First-principles data

When Mo-site Ce in 2H-moly disulfide (space group P6_3/mmc, #194) is calculated with DD-RSH-CAM (remark: a lower state may be missing; not checked against measurements), the most positive thermodynamically stable charge state is 0.00 e. When Hf-site Y in m-hafnium(IV) oxide (total magnetic moment 1 μB for q = 0 and 0 μB for q = -1) is calculated with HISS (remark: the same atoms are lower as another defect), the mass-weighted atomic displacement between the relaxed 0 and -1 charge states is 3.68 amu^½ Å and the maximum displacement of any atom between the q = 0 and q = -1 geometries is 0.18 angstrom. We ran r²SCAN-D4//PBE0-D3(BJ) on the gas-phase reaction Si(OEt)4 + HF → SiF(OEt)3 + EtOH (remark: not checked against measurements; the barrier from the reactants' complex may be much higher) and found that its ΔH‡ (298 K), one step, relative to separated reactants is 38.0 kJ/mol. We ran HSE06 (partly with r²SCAN force constants) + T-matrix and Boltzmann transport on N on O's site in rutile GeO2 (space group P42/mnm) (charge -1, no free-carrier scattering, 1e20 defects/cm³, 300 K, relaxation-time approximation) (remark: the same calculation in r2SCAN missed its lab check on dopants that give free carriers; the defect's scattering is probably a little low) and found that its cut-off frequency below which phonon modes account for 50% of the lattice heat conduction is 3.9 THz and its MFP below which phonons contribute 50% of the lattice thermal conductivity is 72 nm. When the reaction CHO2* → H* + CO2 at a full inhibitor layer of HCOOH (bound by HCOOH → CHO2* + ½ H2; 7.4 per nm²) on bare W(110) surface (1.48 nm² periodic slab model) is calculated with optB88-vdW//r²SCAN+rVV10 (remark: r2SCAN+rVV10 missed its lab check on layers' densities and losses; a higher saddle may lie on the way), the activation energy (E_act) is 1.61 eV. When monoclinic (P21/c) Hf0.5Zr0.5O2 with Ge on 6.25% of the cation sites (clamped to the polar phase's (001) plane at -3% biaxial strain, in its own lowest orientation, one quasi-random Hf15Zr15Ge2O64 cell) is calculated with r²SCAN (remark: not checked against measurements), the shortest lattice parameter of the pseudocubic cell is 4.878 angstrom, the intermediate pseudocubic lattice constant is 5.143 angstrom and the pseudocubic long-axis length is 5.416 angstrom. When H_i defect in amorphous In-Ga-Zn oxide, cation ratio In:Ga:Zn = 2:1:2 (161-atom model no. 3) is calculated with DD-PBE0 (remark: a learned potential made the glass; the activation energy is too high, to judge by measurements), the minimax barrier for long-range diffusion starting at the lowest-energy site, charge state +1 is 1.18 eV. We ran CCSD(T)//ωB97X-D3(BJ) on I⁺ fragment ion production via e⁻ + RhI2 → RhI + I⁺ + 2e⁻ in the gas phase (remark: not checked against measurements; includes a large, rough spin-orbit shift; a ground state's spin is unsure) and found that its thermochemical threshold Eth(0 K) is 12.24 eV.